{"formula": "Zn2GeSiN4", "sg": "P21", "xc": "HSE", "theoretical smallest direct band-gap energy Eg,dir [eV]": 4.16, "theoretical SOC-corrected band gap [eV]": 4.15}
{"formula": "monoclinic HfNbO4", "sg": "P2_1/c, no. 14", "xc": "HSE", "theoretical smallest direct band-gap energy Eg,dir [eV]": 1.45}
{"formula": "monoclinic CsRhP2S7", "sg": "C2, no. 5", "xc": "HSE", "theoretical smallest direct band-gap energy Eg,dir [eV]": 2.71, "theoretical SOC-corrected band gap [eV]": 2.53}
{"formula": "monoclinic rubidium iron pyrophosphate", "sg": "P2_1/c, no. 14", "xc": "HSE", "theoretical smallest direct band-gap energy Eg,dir [eV]": 4.04}
{"formula": "CaAlNpO6", "sg": "P-31c", "xc": "HSE", "theoretical smallest direct band-gap energy Eg,dir [eV]": 2.86, "theoretical SOC-corrected band gap [eV]": 2.60, "theoretical direct band gap with SOC [eV]": 2.60}
{"formula": "cubic FrK2Sb", "sg": "Fm-3m, no. 225", "xc": "HSE", "theoretical smallest direct band-gap energy Eg,dir [eV]": 1.41, "theoretical SOC-corrected band gap [eV]": 1.20, "theoretical direct band gap with SOC [eV]": 1.20}
{"formula": "CdGaBrCl4", "sg": "C2/m", "xc": "r2SCAN+rVV10", "theoretical smallest direct band-gap energy Eg,dir [eV]": 3.52}
{"formula": "monoclinic CaMg2Al2N4", "sg": "Cm, no. 8", "xc": "HSE", "theoretical smallest direct band-gap energy Eg,dir [eV]": 3.50, "theoretical SOC-corrected band gap [eV]": 3.40}
{"formula": "TaMo2O6", "sg": "P42nm", "xc": "GW (G0W0@HSE06)", "theoretical smallest direct band-gap energy Eg,dir [eV]": 1.31, "theoretical SOC-corrected band gap [eV]": 1.11, "Z_VBM": 0.74, "Z(CBM)": 0.74}
{"formula": "monoclinic nickel selenite", "sg": "C2/m, no. 12", "xc": "HSE", "theoretical smallest direct band-gap energy Eg,dir [eV]": 4.11}
{"formula": "monoclinic C8H10O4", "sg": "P2_1/c, no. 14", "xc": "HSE", "theoretical smallest direct band-gap energy Eg,dir [eV]": 2.87, "theoretical SOC-corrected band gap [eV]": 2.87}
{"formula": "orthorhombic TaWO4", "sg": "Cmmm, no. 65", "xc": "HSE", "theoretical smallest direct band-gap energy Eg,dir [eV]": 0.73}